Calculated properties

Compound & Space group & Theory & Remark & Enthalpy of mixing ΔH$_{mix}$ from the Cmmm end members SrCu$_2$O$_3$ and PbCu$_2$O$_3$ [meV atom⁻¹] \\
\hline
Cu$_4$PbSrO$_6$ & C2/m & MACE-MPA-0 (machine-learned potential) & doubtful: the cell and its end members may not have kept one structure & -2.709 \\